Calculated properties

optB86b-vdW predicts that Pt2ZnGa (P4/mmm) has a theoretical VBM–CBM gap of 0.00 eV. r2SCAN+rVV10 predicts that tetragonal Bi₂GaS₄ (P4̄m2, tetragonal) has a heat of formation of -0.39 eV atom⁻¹. r2SCAN gives the (130) surface of orthorhombic Sc₃SiS₂ (Immm, orthorhombic) a work function φ of 3.42 eV. r2SCAN predicts that 15R-ZnS (R3m) has a largest eigenvalue of κ_lat (r2SCAN, phonon BTE, T = 300 K) of 32.77 W/(m·K). Boltzmann equation in PET-MAD, on a structure that the potential relaxed and DFT didn't gives tetragonal ZnGa₂GeN₄ (I4̄2m, tetragonal) (temperature: 300) a wave-like tunneling fraction of κL at 300 K from the Boltzmann transport equation with a machine learning potential of 0.32 %, a MLIP-BTE ratio of four-phonon to total scattering for heat-conducting modes at T = 300 K of 3.6 %, a phonon mean free path at 50% cumulative lattice thermal conductivity at 300 K (BTE, machine-learning potential) of 329.2 nm, a lattice thermal conductivity along the a axis at 300 K from the Boltzmann transport equation with a machine learning interatomic potential of 90.11 W/(m·K), a lattice thermal conductivity κb at 300 K from BTE calculations with an ML potential of 90.11 W/(m·K) and a κL,c(300 K) from MLIP + phonon BTE of 92.06 W/(m·K). r2SCAN gives the (310) surface of tetragonal Tl₄SrTe₃ (I4/mcm, tetragonal) a surface energy σ of 0.29 J m-2. strained cells' levels (r2SCAN, without spin-orbit coupling) gives orthorhombic TlBiS₄ (Ibca, orthorhombic) (temperature: 900, bands: hse06, carriers: electrons, doping: 19) a CBM deformation potential E_def of 3.3 eV. HSE06 predicts that tetragonal Ba₄BiNSe (I4mm, tetragonal) has a theoretical Eg (direct) of 1.12 eV, a ρ of 5.60 g/cm^3 and an energy above the convex hull of competing phases of 93 meV atom⁻¹. In experiments on ZnO (P63mc), the thermal conductivity is 0.54 W/(cm K) (wurtzite, 300 K). Boltzmann equation in the hybrid HSE06 gives ZnO (temperature: 300) an average κL at 300 K (HSE06, BTE) of 56.70 W/(m·K), a κL along the lowest-κ direction at 300 K (HSE06, BTE) of 55.77 W/(m·K), a HSE06 Boltzmann-transport lattice thermal conductivity anisotropy (highest/lowest direction) at 300 K of 1.05, a mean ratio of phonon linewidth to phonon frequency at 300 K from the Boltzmann equation with HSE06 force constants of 0.90 % and a fractional contribution of the wave-like channel to κph at T = 300 K (BTE, HSE06 force constants) of 0.16 %. r2SCAN gives the (001) surface of Ba4Bi2Cd2O10(O2) (Cm) (remark: may be polar) a surface energy σ of 0.85 J m-2. r2SCAN+rVV10 gives tetragonal ordered Ga₀.₂₅Al₀.₇₅Sb (I4̄2m, tetragonal) a shear modulus μ of 33 GPa and a tensile modulus of 83 GPa. r2SCAN, harmonic gives rock salt TaC a lowest optical phonon frequency ω_opt(Γ) in r2SCAN (< 0 if imaginary) of 541 1/cm, a maximum Γ-point phonon frequency ω_max (r²SCAN, no non-analytic term correction) of 541 1/cm, a minimum r2SCAN phonon frequency at cell-doubling zone-boundary points (negative if imaginary) of 75 1/cm, a r²SCAN minimum phonon frequency (negative if imaginary, otherwise set to 0) of 0 1/cm, a r²SCAN maximum phonon frequency ω_max of 676 1/cm and a mean vibrational frequency from the r²SCAN functional of 370 1/cm. r2SCAN+rVV10 gives LiBeSb (R3m) a heat of formation of -0.33 eV atom⁻¹. PBEsol gives cubic ScZrPd₆ (Fm3̄m, cubic) a line resistivity at 8 nm linewidth and 300 K (square cross-section, spin-orbit effects included) of 16.0 μΩ·cm. r2SCAN+rVV10 predicts that the (10-14) surface of NOF3 (R3m) has a surface energy σ of 0.08 J m-2. r2SCAN predicts that tetragonal ordered ZnSn₀.₅Si₀.₅As₂ (I4̄, tetragonal) has a largest eigenvalue of κ_lat (r2SCAN, phonon BTE, T = 300 K) of 15.11 W/(m·K).